Simulation summary

| Compound | Space group | Case | Method | Remark | Result |
|---|---|---|---|---|---|
| WSTe | Cm | Cl incorporated on the Te sublattice (site 2 of 4), with 25% chlorine | r2SCAN+rVV10 | - | a-axis lattice constant 27.36 angstrom; cell parameter along the b axis 3.267 angstrom; length of lattice vector c 5.744 angstrom; average of the 3 shortest interatomic distances from the doping site 2.559 angstrom; lattice volume change on a per-atom basis -4.502 % |
| LaCu2GeSi | I4mm | Sb incorporated on the Si sublattice, substituted fraction x = 1/5 | r2SCAN | - | a-axis lattice constant 4.216 angstrom; length of lattice vector c 10.14 angstrom; average of the 5 shortest interatomic distances from the doping site 2.671 angstrom; lattice volume change on a per-atom basis 2.669 % |
| YScCu2O2Se2 | P4mm | - | r2SCAN | - | a-axis lattice constant 3.777 angstrom; length of lattice vector c 8.738 angstrom |
| orthorhombic ZnSiN2 | Pna21 | Ru substituting for Zn, 12.5% Ru | r2SCAN | - | a-axis lattice constant 5.255 angstrom; cell parameter along the b axis 6.328 angstrom; length of lattice vector c 4.994 angstrom; average of the 4 shortest interatomic distances from the doping site 2.153 angstrom; lattice volume change on a per-atom basis 1.001 % |
| FeCoP4 | P2/m | Sb incorporated on the P sublattice (next to 2 Co, 1 Fe and 1 P), substituted fraction x = 1/16 | r2SCAN | - | a-axis lattice constant 4.911 angstrom; cell parameter along the b axis 2.856 angstrom; length of lattice vector c 5.654 angstrom; average of the 4 shortest interatomic distances from the doping site 2.447 angstrom; lattice volume change on a per-atom basis 3.149 % |
| CuSiO3 | Pmma | Ti incorporated on the Si sublattice, with 12.5% titanium | HSE06+D3 | not the ground state | a-axis lattice constant 8.746 angstrom; cell parameter along the b axis 2.864 angstrom; length of lattice vector c 4.712 angstrom; average of the 4 shortest interatomic distances from the doping site 1.809 angstrom; lattice volume change on a per-atom basis 0.768 % |
| LaPd4Ga | Cmmm | Pb incorporated on the Ga sublattice, substituted fraction x = 1/6 | r2SCAN | - | a-axis lattice constant 5.605 angstrom; cell parameter along the b axis 8.828 angstrom; length of lattice vector c 4.477 angstrom; average of the 8 shortest interatomic distances from the doping site 2.736 angstrom; lattice volume change on a per-atom basis 1.735 % |
| Hf3NbAl2C2 | P3m1 | - | r2SCAN | - | a-axis lattice constant 3.216 angstrom; length of lattice vector c 14.27 angstrom |
| GeSiCSn | Cm | - | r2SCAN | - | a-axis lattice constant 18.71 angstrom; cell parameter along the b axis 3.757 angstrom; length of lattice vector c 6.474 angstrom |
| Sc2AsS | R-3m | La incorporated on the Sc sublattice, substituted fraction x = 1/14 | r2SCAN | - | a-axis lattice constant 3.825 angstrom; length of lattice vector c 18.71 angstrom; average of the 6 shortest interatomic distances from the doping site 2.858 angstrom; lattice volume change on a per-atom basis 3.321 % |
| CeMnNi4 | F-43m | Er incorporated on the Ce sublattice, substituted fraction x = 1/4 | PBEsol | - | a-axis lattice constant 6.832 angstrom; average of the 16 shortest interatomic distances from the doping site 2.850 angstrom; lattice volume change on a per-atom basis -0.589 % |
| ZnIn3AsTe4 | P1 | Cd incorporated on the Zn sublattice, substituted fraction x = 1/4 | r2SCAN | - | a-axis lattice constant 6.222 angstrom; cell parameter along the b axis 7.604 angstrom; length of lattice vector c 7.618 angstrom; average of the 4 shortest interatomic distances from the doping site 2.787 angstrom; lattice volume change on a per-atom basis 1.056 % |
| CaPdF4 | I4/mcm | Sc incorporated on the Ca sublattice, substituted fraction x = 1/4 | r2SCAN | - | a-axis lattice constant 5.420 angstrom; length of lattice vector c 10.68 angstrom; average of the 8 shortest interatomic distances from the doping site 2.156 angstrom; lattice volume change on a per-atom basis -2.503 % |
| YAlO3 | Pnma | Ga substituting for Al, 1 in 8 | r2SCAN | - | a-axis lattice constant 5.355 angstrom; cell parameter along the b axis 7.399 angstrom; length of lattice vector c 5.190 angstrom; average of the 6 shortest interatomic distances from the doping site 1.966 angstrom; lattice volume change on a per-atom basis 1.047 % |
| SrYZn2Ga2 | C2/m | - | r2SCAN | - | a-axis lattice constant 7.723 angstrom; cell parameter along the b axis 4.459 angstrom; length of lattice vector c 7.795 angstrom |
| Se2Cl | C2/m | - | r2SCAN+D3(BJ) | - | a-axis lattice constant 12.58 angstrom; cell parameter along the b axis 3.569 angstrom; length of lattice vector c 7.604 angstrom |
| TaW2S4Se2 | - | two-dimensional crystal | PBEsol | - | a-axis lattice constant 3.251 angstrom; cell parameter along the b axis 16.89 angstrom; thickness d from the bottommost to the topmost atom 3.278 angstrom |
| Zr6CoSi2 | P31m | Pt incorporated on the Co sublattice, substituted fraction x = 1/6 | r2SCAN | - | a-axis lattice constant 7.517 angstrom; length of lattice vector c 3.556 angstrom; average of the 6 shortest interatomic distances from the doping site 2.702 angstrom; lattice volume change on a per-atom basis 0.739 % |
| Ta2Nb2Cr6CoNi | P2/m | - | PBEsol | - | a-axis lattice constant 4.923 angstrom; cell parameter along the b axis 4.709 angstrom; length of lattice vector c 6.818 angstrom; density 10.29 g/cc; mean nearest-neighbour (NN) spacing 2.507 angstrom; mean bond length at the Co site for 6-fold coordination 2.454 angstrom |
| Sr6In2NF | Fm-3m | - | r2SCAN | - | a-axis lattice constant 10.58 angstrom |
| Nb3VS10 | Pm | - | HSE06+D3 | - | a-axis lattice constant 6.160 angstrom; cell parameter along the b axis 4.454 angstrom; length of lattice vector c 14.22 angstrom; density 2.769 g/cc; mean nearest-neighbour (NN) spacing 2.201 angstrom; lattice parameter β (conventional cell) 90.34 deg |
| TaSn3S8 | C2/m | Cl substituting for S (site 3 of 4), 1 in 24 | r2SCAN+D3(BJ) | - | a-axis lattice constant 13.36 angstrom; cell parameter along the b axis 3.596 angstrom; length of lattice vector c 12.93 angstrom; average of the 3 shortest interatomic distances from the doping site 2.768 angstrom; lattice volume change on a per-atom basis 1.002 % |
| LiNbO3-type ZnTiO3 | R3c | Si incorporated on the Zn sublattice, substituted fraction x = 1/8 | r2SCAN | - | a-axis lattice constant 5.065 angstrom; length of lattice vector c 13.75 angstrom; average of the 6 shortest interatomic distances from the doping site 1.816 angstrom; lattice volume change on a per-atom basis -1.159 % |
| ordered AgBr0.5I0.5 | P63mc | - | r2SCAN+D3(BJ) | - | a-axis lattice constant 4.390 angstrom; length of lattice vector c 14.15 angstrom; density 5.942 g/cc; mean nearest-neighbour (NN) spacing 2.778 angstrom; avg. interlayer spacing 7.073 angstrom |